Computed values

We ran PBEsol ΔSCF on r2SCAN+rVV10 geometries on a surface Ti atom (bonded to 7 Si, and to Ga and C of the adsorbate; level with the adsorbate-free surface's top heavy atom) beside reacted GaMe3 (split into C2H6Ga (on Si and Ti) and CH3 (on Si and Ti)) on clean C54 TiSi2(001) surface (coverage 0.64 per nm²) (remark: its lab check passed, but had no case like this; the thin slab distorts; the surface is metastable, as it has a lower form; its calibration, in a metal, may not carry over; other products may be lower) and found that its titanium 2p3/2 electron binding energy below the Fermi level after calibration against a single experimental peak is 453.94 eV.

When a Ti atom (bonded to 5 N at 2.03 to 2.19 Å and 1 O at 2.18 Å; in the electrode's outer plane) in a stack of TiN(001)/a-Al2O3/TiN(001) stack is calculated with r2SCAN ΔSCF (remark: atoms' shifts narrowly missed their lab check; one small model of the interface; the stack has a lower, rebuilt form), the Ti 2p3/2 CEBE (zero at E_F, scale calibrated to one measured line) is 455.37 eV and the ΔE_B(Ti 2p) relative to the mean line inside the electrode is 0.20 eV.

We ran PBEsol ΔSCF on r2SCAN+rVV10 geometries on a surface Ti atom (bonded to 5 N, and to Pt of the adsorbate; 0.2 Å above the adsorbate-free surface's top heavy atom) beside intact adsorbed Pt(MeCp)Me3 on TiN(100) (clean surface) (coverage 0.86 per nm²) (remark: its lab check passed, but had no case like this; partly dissociated, with a bond stretched by over 18%; its calibration, in a metal, may not carry over) and found that its titanium 2p3/2 electron binding energy below the Fermi level after calibration against a single experimental peak is 455.36 eV.

We ran HSE06 ΔSCF on r2SCAN+rVV10 geometries on a surface Ti atom (bonded to 5 O, and to O of the adsorbate; 1.2 Å below the adsorbate-free surface's top heavy atom) beside the adsorbed product of the step MoO2Cl2 → MoO2Cl* + Cl* on bare rutile-phase TiO2 (110) substrate (coverage 0.87 per nm²) (remark: its lab check passed, but had no case like this; its calibration, in a metal, may not carry over; the product may have lower forms; less sure for a transition metal in a compound) and found that its Ti 2p3/2 binding energy (referenced to the vacuum level of the adsorbate-free surface, calibrated to one measured line) is 464.37 eV.